First-principles data

ScTaO4 [P2_1/c] was studied in r2SCAN, where its average volume per atom equals 11.9 Å^3/atom. Nb2CoOsSn2 [I-42d] was studied in PBEsol, where its elastic shear modulus equals 59 GPa and its E equals 160 GPa. Y4Sc3Pd4 [Cmc21] was studied in r2SCAN, where its total magnetic moment per atom equals 0.15 μB per atom. BaSrSb2O6(01-15) surface [R3] was studied in r2SCAN, where its surface energy σ equals 0.36 J m-2. YPd3Be2 [P6/mmm] was studied in r2SCAN, where its bulk modulus equals 142 GPa. L12 MnNi3 was studied in r2SCAN, where its current spin polarisation (positive for majority spin) equals 56 %, its smallest principal value of the plasma frequency tensor equals 5.90 eV, its maximum directional plasma frequency ωp,max equals 5.90 eV, its resistivity scaling figure of merit ρ0 × λ equals 9.5 10⁻¹⁶ Ω m², its resistivity times electron mean free path along the axis where the product is smallest equals 9.5 10⁻¹⁶ Ω m² and its ρλ figure of merit along the least favorable axis equals 9.5 10⁻¹⁶ Ω m². Within HSEsol, Ag2GeS3 [Cc] is found to have a total magnetic moment per atom of 0.00 μB per atom. Within r2SCAN, BaSrLaInO5 [Pnma] is found to have an average volume per atom of 16.9 Å^3/atom. U4Zr4P7 [R3m] was studied in r2SCAN, where its formation energy from the elements equals -1.32 eV per atom. Ba4SiSb4 [P4_2/nmc] was studied in r2SCAN, where its average volume per atom equals 39.8 Å^3/atom. Ti2Mo4CoAl(02-21) surface [R-3m] was studied in r2SCAN, where its vacuum work function equals 4.02 eV. ordered In1.5Ga0.5O3 [Cm] was studied in HSE06, where its computed Eg^dir equals 2.88 eV and its computed band-gap energy (incl. SOC) equals 2.84 eV. Within r2SCAN+rVV10, Hg3Ge17 [Fd-3m] is found to have a crystal density of 6.77 g/cm^3, an E_hull (compound itself excluded from the hull) of 45 meV atom⁻¹ and a cohesive energy per atom of 3.52 eV per atom. Within r2SCAN, the (111) surface of Na2LiBa4AgTe4F4 [P222] is found to have a surface energy σ of 0.47 J m-2. Ga3BN4 [P1] was studied in r2SCAN, where its total magnetic moment per atom equals 0.00 μB per atom. Within HSE06, FeSc15O24 [R-3] is found to have a computed Eg^dir of 4.32 eV. Within r2SCAN+rVV10, Zr2N2Te [Pnma] is found to have a crystal density of 6.90 g/cm^3, an E_hull (compound itself excluded from the hull) of 259 meV atom⁻¹ and a cohesive energy per atom of 6.26 eV per atom. ordered Ti2Se0.5S0.5 [P4mm] was studied in r2SCAN+rVV10, where its average volume per atom equals 17.6 Å^3/atom. Within r2SCAN, the (310) surface of La2InGe2 [P4/mbm] is found to have a vacuum work function of 3.26 eV. Within HSE06, Ba3AgTeO6Cl [P2_1/m] is found to have a computed Eg^dir of 2.45 eV and a computed band-gap energy (incl. SOC) of 2.43 eV. Within r2SCAN+rVV10, Na2TaNbO4 [Pmma] is found to have an average volume per atom of 10.8 Å^3/atom. Within r2SCAN, pyrite-type OsO2 is found to have an elastic shear modulus of 170 GPa and an E of 438 GPa. Within r2SCAN+rVV10, ordered W0.5Mo0.5O3 [P2_1/m] is found to have a bulk modulus of 70 GPa. Within r2SCAN+rVV10, ScHfP2 [I4_1/amd] is found to have an average volume per atom of 18.1 Å^3/atom. Within r2SCAN+rVV10, Li2Sr3GeTe2 [P-3m1] is found to have a total magnetic moment per atom of 0.00 μB per atom. The (211) surface of A15 Mo3Ga [Pm-3n] was studied in r2SCAN, where its vacuum work function equals 4.23 eV. Within HSE06, Sr3AlN3 [P21/c] is found to have a computed VBM–CBM gap of 2.45 eV. The (110) surface of NaInTe2 [I4/mcm] was studied in r2SCAN+rVV10 (remark: may be polar), where its surface energy σ equals 0.67 J m-2. Rb4Nb9O16 [Cm] was studied in r2SCAN, where its average volume per atom equals 14.2 Å^3/atom. Within r2SCAN, LuO(OH) [P21/m] is found to have a formation energy from the elements of -2.84 eV per atom. Ba6Mg2MnHfMo2O18 [I4/mmm] was studied in r2SCAN+U, where its average volume per atom equals 13.3 Å^3/atom. Within G0W0 from r2SCAN (with r2SCAN's spin-orbit coupling added), Be2GaAlSbAsTe2 [P2_1] is found to have a computed direct QP gap (G₀W₀+SOC) of 1.92 eV and a lowest direct bandgap relative to the fundamental bandgap (one-shot GW with spin-orbit interaction) of 0.00 eV.